DFT results

- PdCuZn$_6$ intermetallic (space group R-3m): r2SCAN nearest-neighbour bond length d(Cu–Zn) 2.55 Å, smallest zinc–zinc separation d$_{min}$ 2.57 Å, nearest-neighbour bond length d(Pd–Zn) 2.62 Å
- Hf$_4$CoCu intermetallic (space group P4/mmm): r2SCAN+SOC MAE/V -1.43 MJ/m³, magnetic anisotropy ΔE -0.97 meV per magnetic atom, net spin magnetization 0.13 T
- Sr$_2$MgPt$_4$Sn$_3$ intermetallic (space group P-4m2): r2SCAN cell volume per atom 22.8 Å^3/atom
- europium silver arsenide EuAgAs (space group P6$_3$/mmc): r2SCAN mean Bader charge on europium atoms 1.38 e, mean Bader charge on silver atoms -0.25 e, mean Bader charge on arsenic atoms -1.12 e
- La$_6$RhGe$_2$S$_{14}$ (space group P1): r2SCAN number of electrons in occupied 5d states per La atom 1.7, number of electrons in occupied 4f states per La atom 0.2, band center ε_4f − E$_{VBM}$ of occupied La states -2.40 eV, number of electrons in occupied 4d states per Rh atom 7.9, band center ε_4d − E$_{VBM}$ of occupied Rh states -2.36 eV, number of electrons in occupied 4s states per Ge atom 1.1
- La$_8$GeP$_5$ (space group I-4): r2SCAN+rVV10 incompressibility 69 GPa
- sodium lithium palladium fluoride NaLi$_2$PdF$_8$ (space group P2/m): r2SCAN heat of formation -2.20 eV/atom
- La$_2$Cu$_3$Zn$_6$ intermetallic (space group P-62m): r2SCAN bare conduction-electron plasma energy E$_p$ 3.81 eV, lowest unscreened intraband plasma energy over electric-field directions 3.39 eV, lowest plasmon energy 12.12 eV, plasmonic figure of merit −ε′/ε″ at 633 nm 0.78, fraction of incident sunlight absorbed by an opaque specimen 31 %, visible light transmission (VLT) through a 10 nm film 25 %
- CaFe4O6 (space group Cmcm): r2SCAN+U dE_g/dP 0.3 meV/GPa, calculated slope of E$_g$ versus the natural logarithm of volume -0.05 eV, calculated direct band gap deformation potential ∂E$_g$,dir/∂ln V 0.14 eV, log-log slope of magnetic moment versus volume 0.08, bulk modulus (K) 168 GPa
- Mg$_8$Au$_2$Al intermetallic (space group Imm2): r2SCAN ħω_p 5.52 eV, r.m.s. Fermi speed 8.89 ×10⁵ m/s, ρ·λ 15.3 ×10⁻¹⁶ Ω m², smallest principal plasma frequency 5.22 eV, maximum plasma energy ħω_p 5.90 eV, figure of merit ρλ along the optimal transport axis 13.8 ×10⁻¹⁶ Ω m²
- C$_6$H$_{16}$Cl$_6$HfN$_2$S$_2$ (space group P2$_1$/c): r2SCAN+rVV10 calculated lowest direct bandgap 4.06 eV, calculated band gap with SOC 4.06 eV
- vanadium gallium nitride V$_3$GaN (space group Cmcm): r2SCAN number of electrons in occupied 2p states per N atom 4.1, normalized first moment of the occupied N 2p projected density of states about E$_F$ -6.27 eV
- C12H17ClN3O6 (space group Fdd2): r2SCAN+rVV10 number of electrons in occupied 2p states per N atom 2.6, band center ε_2p − E$_{VBM}$ of occupied N states -7.46 eV, number of electrons in occupied 3p states per Cl atom 1.4, band center ε_3p − E$_{VBM}$ of occupied Cl states -9.08 eV
- magnesium aluminum vanadium oxide Mg$_{30}$AlVO$_{32}$ (space group P4/mmm): r2SCAN+U ΔE$_{hull}$ 54 meV/atom, crystallographic density D$_x$ 3.66 g/cm³
- C$_7$H$_6$ClNS (space group P-1): r2SCAN+rVV10 stiffness coefficient c$_{24}$ 1.1 GPa, stiffness coefficient c$_{25}$ 2.7 GPa, stiffness coefficient c$_{26}$ 1.2 GPa, stiffness coefficient c$_{34}$ 3.2 GPa, stiffness coefficient c$_{35}$ -6.2 GPa, stiffness coefficient c$_{36}$ 2.6 GPa
- strontium manganese titanium oxide Sr$_2$MnTiO$_6$ (space group P4/mmm): HSE06 calculated E$_g$ 2.34 eV
- calcium scandium fluoride CaScF$_5$ (space group C2/c): r2SCAN electron density-of-states effective mass 24 m_0, N$_c$ at 300 K 3e+21 per cm³, gap to the next-higher conduction band 0.00 eV, m$_h$* 7.7 m_0, effective hole mass for density of states calculations 7.2 m_0, 300 K effective density of valence-band states N$_V$ 4.9e+20 per cm³
- lanthanum manganese palladium germanide La$_2$MnPd$_4$Ge$_3$ (space group P-4m2): r2SCAN maximum spin moment within an atomic sphere 4.05 μ_B
- cesium molybdenum oxide Cs$_2$Mo$_5$O$_{16}$ (space group C2/c): r2SCAN+SOC valence-band spin splitting 0.00 meV, linear-in-k valence-band spin-splitting parameter 0.00 eV Å, spin splitting of the conduction band 0.00 meV, conduction band spin splitting parameter α$_c$ 0.00 eV Å
- strontium platinum phosphide Sr$_2$PtP$_3$ (space group Fmmm): r2SCAN average QTAIM atomic volume of Sr 18.4 Å3, average QTAIM atomic volume of Pt 26.3 Å3, average QTAIM atomic volume of P 23.7 Å3
- C4H10N16O8 (space group P-1): r2SCAN+rVV10 hole effective mass m$_h$* at 10° from the (001) normal 6.0 m_0, hole effective mass at 22° from [110] 29 m_0, hole effective mass at 15° from [1−10] 41 m_0
- NiRu$_2$Pt$_2$ intermetallic (space group I4/mmm): r2SCAN density of electronic states at ε$_F$ 1.02 per eV per atom
- SrCaAu intermetallic (space group Pnma): r2SCAN visible light transmission (VLT) through a 10 nm film 44 %, bandwidth of hyperbolic dispersion 0.00 eV, average interband contribution to Im(ε) in the 800–2500 nm range 29
- strontium lanthanum yttrium telluride Sr$_3$La$_3$YTe$_8$ (space group R-3m): r2SCAN+rVV10 absorption cross section per unit volume of a small sphere in water from 400 to 700 nm 3.6 μm²/μm³, absorption cross section per unit volume of a small sphere in water from 700 to 1350 nm 7.2 μm²/μm³
- sodium lithium ytterbium fluoride NaLiYb$_2$F$_8$ (space group Cmcm): HSE06 calculated E$_g$ 6.65 eV
- Ag$_3$TeS$_4$ (space group I-42m): r2SCAN+rVV10 reflectance at a wavelength of 450 nm 32 %, reflectance at a wavelength of 550 nm 34 %, reflectance at a wavelength of 633 nm 32 %, reflectance at a wavelength of 650 nm 33 %
- Hf4PtAg (space group P4/mmm): r2SCAN modulus of elasticity in shear 58.8 GPa, elastic modulus (E) 154 GPa, Poisson's ratio ν 0.31, crystallographic density D$_x$ 14.1 g/cm³, bulk modulus (K) 137 GPa, universal anisotropy index A^U 0.67
- Tl3CrSb3S8 (space group R-3m): r2SCAN+rVV10 absolute local spin moment on Cr including SOC 2.65 μ_B, net spin moment with SOC 2.01 μB per formula unit
- SrPd2Al3 (space group P6/mmm): r2SCAN bare conduction-electron plasma energy E$_p$ 4.37 eV, lowest unscreened intraband plasma energy over electric-field directions 3.84 eV, lowest plasmon energy 13.70 eV, plasmonic figure of merit −ε′/ε″ at 633 nm 0.82, fraction of incident sunlight absorbed by an opaque specimen 32 %, visible light transmission (VLT) through a 10 nm film 38 %
- Y$_6$PdBi$_2$ intermetallic (space group P-62m): r2SCAN+rVV10 ρλ along the worst axis 71.4 ×10⁻¹⁶ Ω m², spin polarization of the current 61 %
- Na3NbOF6 (space group P212121): r2SCAN cell volume per atom 12.3 Å^3/atom
- C$_{18}$H$_{14}$F$_4$I$_2$N$_2$S$_2$ (space group P-1): r2SCAN+rVV10 modulus of elasticity in shear 4.9 GPa, elastic modulus (E) 12.5 GPa, Poisson's ratio ν 0.28, crystallographic density D$_x$ 2.08 g/cm³, bulk modulus (K) 9.2 GPa, universal anisotropy index A^U 3.1